DFT results

| crystal | system | theory | remark | E_rxn [eV] | reaction energy to the product, at the best site found [eV] |
|---|---|---|---|---|---|
| bare Ge(100), with buckled dimers (p(2×2)) | reaction AlMe2* → AlMe* + Me* (further dissociation; following AlMe3 → AlMe2* + Me*; the grafted Al is bonded to two Ge of the surface), 1.28 nm² cell | r2SCAN+rVV10 | not checked against measurements | -0.26 | -0.58 |